{"compound": "FS2Sb", "space_group": "P42/mmc", "method": "GGA-PBEsol", "density of states within about 0.2 eV of the Fermi energy [states/eV per atom]": 0.760}